Calculated properties

Within r²SCAN+rVV10, the reaction P=O + HF → P(F)-OH of one molecule with one P=O bond in PSG with a cation fraction P/(P + Si) of 1/9 (model Si$_{32}$P$_{4}$O$_{74}$) (at one 1.46 Å bond picked for a low transition state, with the attacked P bonded to 4 O, and the double bond's O to 1 P, at the transition state) (remark: the glass is a bond-switching model; other bonds change too; the highest of 2 saddles) is found to have a QTAIM charge of the attacked P center of 3.78 e, a QTAIM charge of the double-bond oxygen atom of -1.42 e, a net Bader charge on the reacting molecule's F of -0.82 e and a Bader charge of the transferred hydrogen of 0.68 e. the (213) Al$_{3}$Ti surface in I4/mmm (outer planes as cut: Al/Ti/Al/Al at depths of 0.0/0.4/0.7/1.1 Å, axes: 3.8 × 3.8 × 8.6 Å) was studied in r²SCAN+rVV10//rev-vdW-DF2 (remark: not checked against measurements), where its workfunction equals 4.26 eV. Within ωB97M-V//ωB97X-D3(BJ), the gas-phase dissociation IrCp(CO)(NMe3)⁻ (in loosely held pieces) → IrCp(NMe3)⁻ (rearranged) + CO (remark: not checked against measurements) is found to have a 0 K dissociation energy of 2.71 eV. Within r²SCAN+rVV10, a single Nb adatom on Nb(110) (remark: this method missed its lab check on barriers; functionals disagree on its spin) is found to have a lowest hopping diffusion barrier of 0.296 eV. one H sitting in an O vacancy of amorphous In-Ga oxide having In:Ga = 1:2 (site mean) was studied in DD-PBE0 (remark: a learned potential made the glass; not checked against measurements), where its lowest saddle-point energy relative to the initial site for one H hop between metals, q = +1 equals 1.43 eV and its ΔE‡ of the lowest-barrier hop from H on metal to hydroxyl, defect charge +1 equals 1.34 eV. Within r²SCAN+rVV10, the reaction Mg* + WCl6(g) → [1 W in Mg's place, with 4 Cl adsorbed]* + MgCl2(g) at a top Mg atom (originally bonded to 5 O) on bare MgO(100) surface (lateral cell area of 1.41 nm²) (remark: not checked against measurements) is found to have a conversion reaction energy of -2.09 eV. the ionizing electron–molecule collision e + Al(OAc) → OAc + Al⁺ + 2e in the gas phase was studied in r²SCAN-D4//ωB97X-D3(BJ) (remark: not checked against measurements), where its thermochemical onset at 0 K equals 11.14 eV. Within r²SCAN, F migration along the Σ5 (210)[001] symmetric tilt grain boundary in fcc Al (remark: this method missed its lab check) is found to have an E$_{m}$ of the substitutional F–Al vacancy pair along [001] of 0.70 eV, an E$_{m}$ of the substitutional F–Al vacancy pair along [1$\bar{2}$0] of 0.70 eV, an E$_{m}$ of interstitial F along [001] of 0.23 eV and an E$_{m}$ of interstitial F along [1$\bar{2}$0] of 0.38 eV. Within r²SCAN+rVV10//rev-vdW-DF2, the dissociation of adsorbed cyclo[CH(SiCl$_{2}$)CHCHCHCH] into adsorbed Cp and SiCl$_{2}$ on the Si-terminated (10$\bar{1}$1) surface of hexagonal MoSi$_{2}$ (remark: the same calculation in rev-vdW-DF2 missed its lab check) is found to have an energy barrier for the surface reaction from the adsorbed initial state of 1.17 eV. oxygen atom transfer between MoO$_{2}$F$_{2}$ and CO to give MoOF$_{2}$ and CO$_{2}$ in the gas phase was studied in transition-state theory with Eckart tunneling on PW6B95-D3(BJ)//ωB97X-D3(BJ) (remark: the same calculation in ωB97M-V missed its lab check on rates; needs a change of spin, so may be far slower), where its log10 of the singlet-channel high-pressure limiting rate coefficient in cm³ molecule⁻¹ s⁻¹ at 100 °C equals -29.2, its log10 of the singlet-channel high-pressure limiting rate coefficient in cm³ molecule⁻¹ s⁻¹ at 200 °C equals -25.8, its log10 of the singlet-channel high-pressure limiting rate coefficient in cm³ molecule⁻¹ s⁻¹ at 300 °C equals -23.6 and its log10 of the singlet-channel high-pressure limiting rate coefficient in cm³ molecule⁻¹ s⁻¹ at 400 °C equals -22.1. the surface reaction CH$_{2}$C(CH$_{2}$)CH$_{2}$O(ads) + O(ads) → CH$_{2}$C(CH$_{2}$)CHO(ads) + OH(ads) on Ru(10$\bar{1}$1) was studied in harmonic transition-state theory on RPBE//rev-vdW-DF2, where its log10 of the forward rate constant in s⁻¹ at 200 °C, per site at unit coverages equals -1.6, its log10 of the forward rate constant in s⁻¹ at 300 °C, per site at unit coverages equals 1.0, its log10 of the forward rate constant in s⁻¹ at 400 °C, per site at unit coverages equals 2.8 and its log10 of the reverse rate constant in s⁻¹ at 300 °C, per site at unit coverages equals 1.3. Within B2GP-PLYP-D3(BJ)//ωB97X-D3(BJ), gaseous Fe(O2CH)2 (name: bis(formato)iron) (remark: not checked against measurements; the double hybrid and the other functionals disagree; spin-contaminated; an electronic state is unsure) is found to have a VEA of -0.20 eV.